LAK on r2SCAN geometries gives a Zn atom (with a share of the trapped electrons; neighbours O at 1.94, 1.99 and 1.99 Å; nearest metal Ga at 2.55 Å; 1.75 Å from the defect) at an O vacancy (charge 0; the missing O was bonded to 1 In, 1 Ga and 2 Zn; nearest metals Ga at 1.6 Å, Zn at 1.8 Å, In at 2.2 Å, Zn at 2.6 Å and Ga at 3.5 Å) in low-density amorphous InGaZnO4 (5.53 g/cm³) (remark: such values missed their lab check; a learned potential made the glass) a ⁶⁷Zn NMR quadrupolar coupling parameter C_Q of 7.9 MHz and a ηQ of 0.77.